Computed values

In2Si2O7 (C2/m)
functional: AFQMC on cohesion (with the RPA's size correction)
AFQMC atomization energy per atom: 5.63 eV/atom
correlation fraction of the cohesive energy (E_coh^corr/E_coh): 34 %

RbNaS (P4/nmm, no. 129)
functional: AFQMC on cohesion (with the RPA's size correction)
AFQMC atomization energy per atom: 2.92 eV/atom
correlation fraction of the cohesive energy (E_coh^corr/E_coh): 35 %